DFT results

With DFT (r2SCAN), we obtain for In2N6W3 [Cm] a ρ of 11.12 g/cm3 and a cohesive energy Ec of 5.39 eV/atom. Calculations on GdSc3O6 [Pnma] with DFT (r2SCAN) yield a ρ of 5.25 g/cm3, an energy relative to competing phases of 53 meV/atom and a cohesive energy Ec of 7.09 eV/atom. Calculations on Cs4SiTe4 [P-43n] with DFT (r2SCAN) yield a ρ of 4.00 g/cm3, an energy relative to competing phases of -22 meV/atom and a cohesive energy Ec of 2.89 eV/atom. With DFT (r2SCAN), we obtain for Cu5InO4 [P2/c] a ρ of 6.44 g/cm3, an energy relative to competing phases of 83 meV/atom and a cohesive energy Ec of 4.09 eV/atom.